{"formula": "tetragonal CuAg2Sn", "sg": "I4/mmm", "xc": "GGA-PBEsol", "bulk modulus B_0 [GPa]": 107}
{"formula": "BaLaMg2", "sg": "P4/mmm", "xc": "r²SCAN", "bulk modulus B_0 [GPa]": 25}